First-principles data

formula	space group	functional	modulus of rigidity [GPa]	Young's modulus E [GPa]
GdSc₂₃Te₁₂S₂₄	Pmm2	r²SCAN+rVV10	33	83
N₂S₄O₂	P1̄	r²SCAN+rVV10	7	18
alpha-LiAlO2	R-3m	r²SCAN	115	278
Sn4Se3S5	Cm	r²SCAN+rVV10	29	71
ordered TaSe₀.₂₅S₁.₇₅	P3̄m1	r²SCAN+rVV10	34	84
MgPt₄P	P4/mmm	r²SCAN	39	107
CsTi₆Ru₈Os₈Al₈As₂	P4/mmm	r²SCAN	74	184
Zr2MoAl3	P63/mmc	r²SCAN	81	203
selenium disulfide	C2	r²SCAN+rVV10	9	23
NaGeSi₂As₃	C2/m	r²SCAN+rVV10	12	31
La₂Sc₅Zr₃C₂N₈	Cm	r²SCAN	93	233
Hg2Nb2O7	Fd-3m	r²SCAN+rVV10	76	199
LiNi₅Sn₃	P6₃/mcm	r²SCAN	41	111
Mg5Ag9	Cm	r²SCAN	30	80
HgMoTe₂	P6₃/mmc	r²SCAN+rVV10	18	45
B₂TeO₆	P2₁/c	r²SCAN+D4	54	125